Simulation summary

a-In–Ga–Zn–O with cation ratio In:Ga:Zn = 4:1:1, O atom (bonded to 4 In; 3.62 Å from the defect) at an O vacancy (charge 0; the missing O was bonded to 4 In; nearest metals In at 2.0 Å, In at 2.1 Å, In at 2.5 Å, In at 2.7 Å and Ga at 3.4 Å) | LAK on r²SCAN geometries (remark: such values missed their lab check; a learned potential made the glass) | ¹⁷O quadrupole coupling C_Q (eQV_zz/h): 2.14 MHz
a-InGaZnO₄ at a low density of 4.75 g/cm³, O atom (of a hydroxyl; neighbours Ga at 2.05 Å (which has 5 O), Zn at 2.15 Å (4 O), In at 2.33 Å (5 O); H at 0.972 Å; 0.97 Å from the defect) at interstitial H (charge +1; as a hydroxyl; nearest metals Ga at 2.4 Å, Zn at 2.6 Å, In at 2.7 Å, Ga at 3.2 Å and Zn at 3.3 Å) | LAK with a full core hole on r²SCAN geometries (remark: such values missed their lab check; a learned potential made the glass; includes a lasting rearrangement of the glass) | O K-edge XAS onset shift vs. the same atom in the defect-free structure: 2.42 eV | change in oxygen K-edge X-ray absorption centroid energy from that of the same atom without the defect: 0.94 eV
second transition state in the aqueous oxidation of the Si-Si bond of SiH(OSiH3)(SiH3)-SiH3 (a cluster model of silicon's native oxide) by H2O2 with NH3, 3 further explicit waters, etchant at 1 mol/L, its parts already together, multistep oxidation; at this point: Si-O forms, Si-Si breaks, O-O breaks and H transfer | B3LYP-D4/C-PCM | length of the Si–Si bond to the leaving group: 2.488 Å | magnitude of the imaginary wavenumber: 400 1/cm
GaAs (space group F-43m) doped with 6.9×10²⁰ cm⁻³ Ti occupying 3.12% of the Ga sublattice, r2SCAN cell size and shape kept as before doping, periodically spaced neutral dopants, local point group -42m | r²SCAN (remark: not checked against measurements; another form is close in energy, and other methods may prefer it) | mean nearest-neighbour distance of titanium: 2.505 Å | Ti displacement from the substitutional site: 0.00 Å | supercell magnetic moment per dopant atom: 1 Bohr magnetons | average bond length of the replaced host atom before doping: 2.454 Å | calculated band gap change due to dopant-induced lattice strain alone: -0.034 eV